According to r2SCAN+rVV10, B1-phase AlN with Ga occupying 8.33% and Gd occupying 8.33% of cation sites (stress-free, one quasi-random Al40Ga4Gd4N48 cell) has an effective coordination number around Al of 5.7, a d_mean(Al), bond length of 2.045 Å, an effective coordination number around Gd of 6.0, a d_mean(Gd), bond length of 2.266 Å, an effective coordination number around Ga of 5.5 and a d_mean(Ga), bond length of 2.079 Å.

At the r2SCAN+rVV10 level, B1-phase AlN with Mg occupying 25% and W occupying 8.33% of cation sites (stress-free, one quasi-random Al32Mg12W4N48 cell) shows an effective coordination number around Al of 5.8, a d_mean(Al), bond length of 2.036 Å, an effective coordination number around Mg of 5.9, a d_mean(Mg), bond length of 2.133 Å, an effective coordination number around W of 5.5 and a d_mean(W), bond length of 1.997 Å.

According to r2SCAN+rVV10, Zn/Si co-substituted Al0.67Sc0.33N in the layered hexagonal phase, kept flat, with cation-site fractions of 2.08% and 2.08%, respectively (stress-free, one quasi-random Al30Sc16SiZnN48 cell) has an effective coordination number around Al of 4.6, a d_mean(Al), bond length of 1.975 Å, an effective coordination number around Sc of 4.8, a d_mean(Sc), bond length of 2.109 Å, an effective coordination number around Zn of 4.2 and a d_mean(Zn), bond length of 2.083 Å.

At the r2SCAN+rVV10 level, B1-phase AlN with Zn occupying 25% and Sn occupying 25% of cation sites (stress-free, one quasi-random Al24Zn12Sn12N48 cell) shows an effective coordination number around Al of 5.6, a d_mean(Al), bond length of 2.060 Å, an effective coordination number around Sn of 5.9, a d_mean(Sn), bond length of 2.156 Å, an effective coordination number around Zn of 5.6 and a d_mean(Zn), bond length of 2.186 Å.